Mg2Y3Hf (P4/mmm) was studied in MACE-MPA-0 (machine-learned potential), where its elastic stiffness constant C44 equals 42.11 GPa, its Poisson's ratio (Voigt–Reuss–Hill average) equals 0.287, its polycrystalline longitudinal sound velocity equals 3.930 km/s, its transverse elastic wave velocity in the polycrystal equals 2.146 km/s and its elastic-constant Debye temperature TD equals 236.4 K.